Simulation summary

compound  case  functional  remark  BE (positive if bound) vs. 2 separate interstitial H 4.1 Å into a-SiO2, EF set at the a-InGaZnO4 VBM [eV]  binding energy (positive if bound) relative to 2 separate atoms of interstitial H 4.1 Å into the amorphous SiO2, Fermi level at the CBM of amorphous InGaZnO4 [eV]
O vacancy with 2 added H atoms near the amorphous SiO2/amorphous InGaZnO4 interface  5.6 angstroms inside the SiO2 (amorphous) from interface 2  r2SCAN  one site in one model; the passivant doesn't stay bonded at the defect; includes a wider rearrangement of the stack; an unsure charge correction; its depth differs with its charge; not checked against measurements  1.82  1.53